DFT results

Task: estimate the CHGNet 0.3.0 (machine-learned potential) result for CdHgS2 (space group P3m1) (4 + 4 superlattice).
Answer: volume per atom 27 A^3/atom

Q: What does MACE-MPA-0 (machine-learned potential) give for AgCuGa2O4 (space group P3m1) (1 + 1 superlattice)?
A: The volume per atom is 13 A^3/atom.

Task: estimate the Stillinger-Weber (force field) result for CdHg2Zn3S6 (space group Cm).
Answer: elastic Debye temperature θD 280.7 K

Q: What does PET-MAD-S 1.6 (machine-learned potential) give for ZrTaGe2Si2 (space group P2) (2 + 2 superlattice)?
A: The VRH shear modulus G is 95.75 GPa, the isotropic Young's modulus in the Voigt–Reuss–Hill (VRH) scheme is 231.7 GPa, the Poisson's ratio νH in the Hill approximation is 0.210, the longitudinal wave speed cL in a polycrystal is 5.674 km s⁻¹, the transverse acoustic velocity vT in polycrystalline form is 3.439 km s⁻¹ and the elastic Debye temperature θD is 447.3 K.